Compound; Space group; System; Theory; Remark; Result; experiment
BeBrCl; Ima2; +2% [001] uniaxial strain; r2SCAN+D3(BJ); doubtful; hole effective mass (harmonic mean over directions) 3.282 m_0; -
hexagonal La2O3; P-3m1; +2% uniaxial strain along [0001]; PBE+D3(BJ); doubtful; hole effective mass (harmonic mean over directions) 1.838 m_0; -
Nb2LiKO6; R32; -; PBEsol; -; hole effective mass (harmonic mean over directions) 1.960 m_0; -
palmierite-type Sr3P2O8; -; +0.8% (0001) biaxial strain; mBJ; -; hole effective mass (harmonic mean over directions) 2.442 m_0; -
Mo4Se7Te; Pm; +1.5% (001) biaxial strain; LDA; -; hole effective mass (harmonic mean over directions) 0.884 m_0; -
BaK2S2; P-3m1; +1% uniaxial strain along [11-20]; PBEsol; doubtful; hole effective mass (harmonic mean over directions) 2.451 m_0; -
InZnGaO4; R3m; using the GaCdInO4 cell parameters; PBEsol; doubtful; hole effective mass (harmonic mean over directions) 0.831 m_0; -
KRbH4N2; Pm; +1.5% [100] uniaxial strain; r2SCAN; doubtful; hole effective mass (harmonic mean over directions) 1.943 m_0; -
GeSi7; Cm; -; PBEsol; -; hole effective mass (harmonic mean over directions) 0.202 m_0; -
CdHg2Zn5Te8; Pm; -; GLLB-SC; -; hole effective mass (harmonic mean over directions) 0.194 m_0; -
CdMg5S6; Cmm2; -; rev-vdW-DF2; doubtful: the gap is so narrow that the bands may be inverted; hole effective mass (harmonic mean over directions) 0.568 m_0; -
TiZnCdSe4; I-4; -; GLLB-SC; -; hole effective mass (harmonic mean over directions) 0.817 m_0; -
BaPbSn2O6; P4/mmm; at 5 GPa; PBEsol; doubtful; hole effective mass (harmonic mean over directions) 1.380 m_0; -
Ag2In2IClBr2; P4mm; -; LDA; -; hole effective mass (harmonic mean over directions) 0.616 m_0; -
GeSi5N8; Pm; -; PBEsol; -; hole effective mass (harmonic mean over directions) 1.074 m_0; -
ZnMgO2; P3m1; uniaxial [0001] strain of +2%, laterally clamped; PBE; -; hole effective mass (harmonic mean over directions) 0.957 m_0; -
Ba2InTaO6; P4/mmm; -1.5% biaxial strain in the (110) plane; PBEsol; doubtful; hole effective mass (harmonic mean over directions) 0.618 m_0; -
27R-SiC; R3m; +1% (0001) biaxial strain; LDA; -; hole effective mass (harmonic mean over directions) 0.641 m_0; unstrained SiC (4H, P63mc): hole mass 1 m_e (density-of-states)
LuInGa2O6; P-3m1; -; SCAN; -; hole effective mass (harmonic mean over directions) 2.078 m_0; -
GeSi2; P-3m1; +1.2% [1-100] uniaxial strain; GFN1-xTB (tight binding); -; "hole effective mass (harmonic mean over directions) 0.229 m_0; elastic strain energy 1.114 meV atom⁻¹; uniaxial stress σ (positive in tension) 1.327 GPa"; -
SnSi3O8; Fmm2; -; PBEsol; doubtful; hole effective mass (harmonic mean over directions) 1.980 m_0; -
GeSiS2Se2; C2; ordered, space group C2, 50% unlike pairs; rSCAN; -; hole effective mass (harmonic mean over directions) 0.560 m_0; -
zinc-blende CdS; -; -3% (111) biaxial strain; TPSS; -; "hole effective mass (harmonic mean over directions) 0.336 m_0; elastic strain energy 13.78 meV atom⁻¹; half-trace of the in-plane stress tensor (compression negative) -2.825 GPa"; unstrained CdS (P63mc): hole mass 0.8 m_e (300 K)
YSc2Al3N6; C2/m; -2% biaxial strain in the (001) plane; PBEsol; -; "hole effective mass (harmonic mean over directions) 0.452 m_0; elastic strain energy 13.66 meV atom⁻¹; half-trace of the in-plane stress tensor (compression negative) -10.69 GPa"; -
K3Cl2Br; P-3m1; -2% (0001) biaxial strain; LDA (VWN); -; hole effective mass (harmonic mean over directions) 1.381 m_0; -
Sn2PbCaO6; P4/mmm; -; PBE; doubtful; hole effective mass (harmonic mean over directions) 1.237 m_0; -
Sc4ZnCdO8; F-43m; -; PBE; doubtful; hole effective mass (harmonic mean over directions) 0.950 m_0; -
MgPbSeTe; P3m1; -; revTPSS; -; hole effective mass (harmonic mean over directions) 0.481 m_0; -
InScN2; C2/c; -; PBE; -; "hole effective mass (harmonic mean over directions) 0.711 m_0; relative energy vs. C2/m ordering -1.904 meV atom⁻¹"; -
Sb4AlGaN6; Cm; -; PBE+D4; -; hole effective mass (harmonic mean over directions) 1.855 m_0; -
Cu2InGaO4; P-3m1; +2.4% uniaxial strain along [1-100]; PBE+U; doubtful; hole effective mass (harmonic mean over directions) 2.224 m_0; -
SiSbAsO7; P6_3; pressure: 20 GPa; rev-vdW-DF2; -; hole effective mass (harmonic mean over directions) 1.427 m_0; -